rhombohedral Hg<sub>7</sub>S<sub>3</sub>SeTe<sub>3</sub> [R3m] by DFT (LDA) => computed E<sub>gap</sub> 0.00 eV
RuSn2 [I4/mcm], -1% biaxial strain in the (110) plane by optB88-vdW => computed E<sub>gap</sub> 0.00 eV
hexagonal Ta<sub>4</sub>InC<sub>2</sub>P [P-6m2] by hybrid DFT (HSE06) => computed E<sub>gap</sub> 0.00 eV
trigonal TaMo<sub>2</sub>S<sub>2</sub>Se<sub>4</sub> [P3m1] by r2SCAN+rVV10 => computed E<sub>gap</sub> 0.00 eV
tetragonal CaAg<sub>2</sub>S<sub>2</sub> [I4/mmm] by PBE0 => computed E<sub>gap</sub> 2.01 eV
monoclinic OsSbS [P2<sub>1</sub>/c] by mTASK => computed E<sub>gap</sub> 1.47 eV [experimental value: band gap = 1.2 eV (thermal gap, from data above 700 K, resistivity vs temperature)]
hexagonal Hf<sub>2</sub>In [P6<sub>3</sub>/mmc] by hybrid DFT (HSE06) => computed E<sub>gap</sub> 0.00 eV
Er3InO [Pm-3m], on the lattice of Sc3InO by DFT-PBEsol => computed E<sub>gap</sub> 0.00 eV
BeAg2SnTe4 [I-42m], +2.25% shear strain between [100] and [001] by DFT (LDA) => computed E<sub>gap</sub> 0.00 eV
trigonal MgZn<sub>3</sub>Se<sub>2</sub>Te<sub>2</sub> [P3m1], -1.2% (0001) biaxial strain by PBEsol0 => computed E<sub>gap</sub> 2.20 eV
Sc2AgC [R-3m] by WC => computed E<sub>gap</sub> 0.00 eV
hexagonal NaAcSbH [P-6m2], -1% uniaxial strain parallel to [0001] by hybrid DFT (HSE06) => computed E<sub>gap</sub> 1.09 eV
Cs2CdBr [Cmcm] by AM05 => computed E<sub>gap</sub> 0.00 eV
cubic Mn<sub>2</sub>CoSn [F-43m], +2% biaxial strain parallel to (111), zero out-of-plane strain by AM05 => computed E<sub>gap</sub> 0.00 eV
hexagonal delafossite YCuO<sub>2</sub>, +0.5% (0001) biaxial strain by r2SCAN+rVV10 => computed E<sub>gap</sub> 2.92 eV [experimental value: unstrained YCuO2 (phase not stated): optical gap = 3.5 eV]
calcium metagermanate perovskite [Pnma], +1% uniaxial strain parallel to [001] by HISS => computed E<sub>gap</sub> 4.79 eV